| Crystal | Symmetry | System | Method | Remark | Density of states within about 0.4 eV of the Fermi level [states/eV per atom] |
|---|---|---|---|---|---|
| Pt2Ni6GeSi7 | Pm, no. 6 | - | DFT (PBE) | - | 0.307 |
| HfZr2Nb2O10 | R-3m, no. 166 | +1% biaxial strain in the (0001) plane | DFT (PBE) | doubtful | 0.518 |